Calculated properties

DFT-PBEsol predicts that antiperovskite Co3ZnC has a D(E) averaged from about 0.2 eV below to about 0.2 eV above EF of 0.796 states/eV per atom, a spin polarisation of the electronic states near the Fermi level of -51.88 % and a maximum atom-resolved spin moment of 0.362 μ_B.
DFT-PBEsol gives TlAlCO (No. 186) a density ρ of 8.077 g/cc, an average nearest-neighbor distance ⟨dNN⟩ of 2.000 Å, a unit-cell edge length a of 3.375 Å, a c-axis lattice parameter of 10.81 Å and an average of the 6 shortest interatomic distances from the Tl site of 2.437 Å.
DFT-PBEsol gives LaGaGe (No. 187) (remark: doubtful) a D(E) averaged from about 0.2 eV below to about 0.2 eV above EF of 0.228 states/eV per atom.
MACE-MPA-0 (machine-learned potential) gives HfTaMoC3 (No. 164) (P-3m1 order with 0% unlike pairs) a formation energy from the elements of -0.51 eV atom⁻¹.
DFT-PBEsol predicts that CoNi3Si8 (No. 221) (+0.8% biaxial strain in the (110) plane) has an E_strained − E_unstrained of 1.560 meV atom⁻¹ and an avg. in-plane stress (+ = tension) of 2.511 GPa.
DFT-PBE gives RuBiO3 (Pm-3m) a volume of 12.6 Å3/atom.
DFT-PBE gives Er3Co13C2 (P6/mmm) a formation energy from the elements of -0.16 eV atom⁻¹.
PET-OMat-S (machine-learned potential) predicts that Ge5SSeTe3 (Cm) has a volume of 26.1 Å3/atom.
DFT-PBEsol predicts that PbSb2Te4 (No. 119) has a density ρ of 6.845 g/cc, an average nearest-neighbor distance ⟨dNN⟩ of 3.027 Å, a unit-cell edge length a of 6.152 Å, a c-axis lattice parameter of 12.32 Å and an average of the 6 shortest interatomic distances from the Pb site of 3.107 Å.
DFT-PBE predicts that TiSnPt2S8 (C2/m) (+3.6% biaxial strain in the (001) plane, other dimensions held) has an effective mass of electrons of 0.44 mₑ.
PBE+D3 predicts that BaLi2 (No. 191) has a D(E) averaged from about 0.2 eV below to about 0.2 eV above EF of 0.697 states/eV per atom, an average Fermi velocity of 4.665 10⁵ m/s, a GH of 6.17 GPa, a Hill Young's modulus EH of 15.28 GPa, a single-crystal elastic constant C11 of 18.27 GPa and a single-crystal elastic constant C12 of 6.30 GPa.
rSCAN predicts that Pt4Ni2Ge2Si (No. 38) (-1% biaxial strain in the (001) plane) has a calculated band-gap energy of 0.00 eV.